GeBiSbTe₄ in R3m, 2D slab, 2 layers / rev-vdW-DF2 (remark: doubtful) / electron affinity: 4.4 eV
SiGeO₄ in C222₁ / DFT-PBE / mean electron effective mass: 0.54 m_e